DFT results

crystal	case	method	remark	result
one C atom replacing one Al atom 1.1 Å under the Al-terminated (110) face of Al3Ta	C relaxes off the site	RPBE on rescaled rev-vdW-DF2 geometries	the same calculation in rev-vdW-DF2 missed its lab check on pure metals	energy cost of replacing one aluminum atom by carbon, relative to gaseous CH4 less 2 H2 and to solid aluminum 3.92 eV; segregation energy relative to the equivalent site 4.0 Å below the surface (negative if this site is favored) 0.46 eV
P in place of one Rh atom 1.2 Å below the Rh(110) surface	P relaxes off the site	rev-vdW-DF2	this method missed its lab check on pure metals	formation energy of substitutional P at the Rh site relative to PH3(g) − 3/2 H2(g) and Rh(s) -1.83 eV; segregation energy relative to the equivalent site 5.2 Å below the surface (negative if this site is favored) -1.26 eV
substitutional Mg impurity at a lattice site 2.2 Å beneath the (111) surface of Ir	-	BEEF-vdW on rescaled rev-vdW-DF2 geometries	the same calculation in rev-vdW-DF2 missed its lab check on pure metals	substitutional energy of Mg at the Ir site (μ_Mg and μ_Ir from the pure solids) -1.01 eV; segregation energy relative to the equivalent site 4.4 Å below the surface (negative if this site is favored) -0.53 eV
B in place of one Ti atom 2.2 Å below the TiN(100) surface	B relaxes off the site	rev-vdW-DF2	this method missed its lab check on pure metals; run without spin, though it may be magnetic	formation energy of substitutional B at the Ti site relative to BH3(g) − 3/2 H2(g) and Ti(s) 3.23 eV
one Zn atom filling a single Ni vacancy 0.5 Å beneath the Ni/Si-terminated (111) facet of NiSi	axes b < a < c	r2SCAN+rVV10 on rescaled rev-vdW-DF2 geometries	the same calculation in rev-vdW-DF2 missed its lab check on pure metals	E_f(Zn_Ni) vs. solid Zn and FM bulk Ni 0.67 eV; segregation energy relative to the equivalent site 4.0 Å below the surface (negative if this site is favored) -1.42 eV
one arsenic atom incorporated on the tungsten sublattice of tetragonal WSi2 at 5.1 Å below the silicon-terminated (112) face	-	RPBE on rescaled rev-vdW-DF2 geometries	the same calculation in rev-vdW-DF2 missed its lab check on pure metals	formation energy of substitutional As at the W site relative to AsH3(g) − 3/2 H2(g) and W(s) 3.89 eV
single Si impurity on a subsurface Ni site 2.0 Å deep in ferromagnetic Ni(111)	-	r2SCAN+rVV10 on rescaled rev-vdW-DF2 geometries	the same calculation in rev-vdW-DF2 missed its lab check on pure metals	E_f(Si_Ni) vs. solid Si and FM bulk Ni -1.55 eV; segregation energy relative to the equivalent site 4.0 Å below the surface (negative if this site is favored) -0.01 eV
one Ga atom replacing one Al atom 5.4 Å under the Al-terminated (110) face of Al3Ti	-	RPBE on rescaled rev-vdW-DF2 geometries	the same calculation in rev-vdW-DF2 missed its lab check on pure metals	formation energy of substitutional Ga at the Al site relative to GaH3(g) − 3/2 H2(g) and Al(s) -1.11 eV